First-principles data

trigonal IrCoCu2Al6 (space group P3m1, no. 156), sheared by +6.75% between the [0001] and [1-100] axes by HSE06 hybrid DFT → density of states N(E) averaged over approximately EF ± 0.2 eV 0.189 states/eV per atom
monoclinic TlInCl6 (space group C2, no. 5) by r2SCAN+D3(BJ) → calculated band gap 2.82 eV